Ge₂Si₃Sn(100) surface (Imm2, orthorhombic), slab thickness 8.0 Å, H-passivated by GGA-PBE -> calculated E_gap 0.88 eV
BiSbTe₃, two-dimensional (2D) nanosheet by HSE -> ionisation energy 5.33 eV
half-Heusler ScPdSb (F-43m) by GGA-PBEsol -> unit cell dimension a 6.292 Å, mass per unit volume 7.285 g/cm^3, mean distance to the closest neighbouring atom 2.724 Å, average bond length from Pd to its 8 closest atoms 2.724 Å
GaP(110) surface, 9.6 Å thick film by GGA-PBE -> calculated E_gap 1.08 eV; vs lab value: bulk GaP (zincblende, F-43m): band gap = 2.3 eV (300 K)
AlInGa4Se3S3 (Cm) by DFT-LDA -> ΔH_mix relative to In₂Ga₄Se₃S₃ (Cm) and Al₂Ga₄Se₃S₃ (Cm) 2.570 meV/atom
NZr (Cmcm, orthorhombic), neutral vacant Zr site (VZr), +2.25% biaxial (101̄0) strain, 32-atom supercell, Zr-rich conditions by PET-OMat-S (machine-learned potential) -> defect formation enthalpy ΔH_f 4.12 eV
B2 HfRu(110) surface (Pm3̄m, cubic), 11.3 Å thick film by GGA-PBE -> calculated E_gap 0.00 eV
Al₂Fe₄NbTa (R3̄m, rhombohedral) by GGA-PBE (remark: without LO-TO splitting) -> ω_max(Γ) 338 cm⁻¹
C₂SiTi (P6₃mc, hexagonal) by GGA-PBE -> bulk modulus B 179 GPa
NiS, film with its surfaces parallel to the (001) planes, ca. 14 Å thick, outermost sulfur exchanged for oxygen by GGA-PBEsol -> mean distance to the closest neighbouring atom 2.089 Å, thickness between the outermost atoms 11.96 Å, nearest-neighbour distance from a substitution site to the rest of the slab 1.851 Å
Ga₃InSe₄ (P2₁/m, monoclinic), neutral vacant In site (VIn), simulation box of 32 atoms by r²SCAN+D3(BJ)-ATM (remark: doubtful: the moment doesn't fit the electron count, so bands are partly filled on this k-mesh) -> calculated widest band gap in the vicinity of the Fermi level 0.979 eV, calculated HOMO-LUMO energy gap ΔE_HL 0.000 eV
TaNb3V2C6 (C2/m), (100) surface, 13.8 Å film by DFT-LDA -> calculated E_gap 0.00 eV
Y3Sc2InN6, (010) film, about 7 Å thick ({110} on the underlying tetragonal axes), with La for the outermost Y by HSE -> ionisation energy 2.56 eV
Cl₂Zn (R3̄m, rhombohedral), two-dimensional (2D) nanosheet, 2-layer stack by PBE+D3(BJ) -> mean distance to the closest neighbouring atom 2.470 Å, thickness between the outermost atoms 8.623 Å, average layer spacing d_avg 5.864 Å
L21 Co₂MnSi, In substitutional on Si (InSi), substituted fraction x = 1/8 by SevenNet-l3i5 (machine-learned potential) -> substitution energy E_sub 1.76 eV
Ag₂Al₄PdZn (Amm2, orthorhombic) by PET-OMAD-S (machine-learned potential) -> G_VRH 25.46 GPa, isotropic Young's modulus in the Voigt–Reuss–Hill (VRH) scheme 70.33 GPa, ν_VRH 0.381, longitudinal sound velocity v_l (polycrystalline) 4.485 km/s, v_t (polycrystal) 1.965 km/s, Debye temperature (elastic) 264.4 K
Pt3PdGe2Si2 (Pm), Al substituting for Ge (next to 2 Ge, 2 Pd and 4 Pt), 12.5% Al by SCAN -> electronic density of states near the Fermi level (within about 0.4 eV) 0.251 states/eV per atom
AlBaGe (P6̄m2, hexagonal), Sn substitutional on Al (SnAl), ε_biaxial = +2.25%, strain plane (0001) in the ordered-cell basis, doping level 1/8 by r²SCAN -> electronic density of states near the Fermi level (within about 0.4 eV) 0.480 states/eV per atom
IrPd (R3̄m, rhombohedral) by GGA-PBEsol -> electronic density of states near the Fermi level (within about 0.2 eV) 1.242 states/eV per atom, mean carrier speed at the Fermi energy 4.055 10⁵ m/s
Ge₁₀Si₅Sn (Imm2, orthorhombic) by GGA-PBE -> average bond length from Si to its 4 closest atoms 2.452 Å
AlGa₄Sb₅ (Imm2, orthorhombic) by r²SCAN -> calculated E_gap 0.66 eV; vs lab value: Al0.2Ga0.8Sb (alloy, F-43m): band gap = 0.94 eV (300 K, cast ingot, p-type 8.6e17 to 2.8e18 cm-3, optical)
Ba₃CdFe₂O₆ (C2/m, monoclinic) by GGA-PBE -> calculated E_gap 0.00 eV
rutile-type O₂Si(100) surface, 6.4 Å thick film by PBE+D3 -> ionisation energy 8.71 eV; vs lab value: O2Si (amorphous): ionisation energy = 9.4 eV
GeSi (P3m1, trigonal), neutral antisite Ge on the Si sublattice (GeSi) (site 1 of 6), simulation box of 48 atoms by DFT-LDA -> mean radial displacement of the defect's first coordination shell (positive outward) 0.033 Å, maximum host-atom displacement 0.041 Å